First-principles data

According to HISS, TaNiGe2 (P4/mmm, #123) (remark: without LO-TO splitting) has a highest Γ-point phonon frequency of 212 cm⁻¹.
At the r²SCAN level, MgFeF6 (R-3, #148) (+0.8% biaxial strain in the (0001) plane) (remark: without LO-TO splitting) shows a highest Γ-point phonon frequency of 616 cm⁻¹.
At the r²SCAN level, Rb2SeCl4IBr (I4mm, #107) (+0.75% shear strain between [100] and [001]) (remark: without LO-TO splitting) shows a highest Γ-point phonon frequency of 264 cm⁻¹.
According to GGA-PBEsol, SrCu2Sn2 (C2/m, #12) (+2% uniaxial strain along [001]) (remark: without LO-TO splitting) has a highest Γ-point phonon frequency of 200 cm⁻¹.